Within PBEsol0, LuScAl₂O₆ in I4̄2m is found to have a calculated E_g of 5.48 eV. Within GW (G₀W₀@PBE), GeSiC2 in R3m is found to have a calculated E_g of 2.15 eV. Within hybrid DFT (HSE06), ScGe2SbTe5 in P3m1 (-2.4% biaxial strain in the (0001) plane) is found to have a calculated E_g of 0.61 eV. Within DFT (PBEsol), ordered AlP₀.₅As₀.₅ in P4̄m2 is found to have a calculated E_g of 1.12 eV.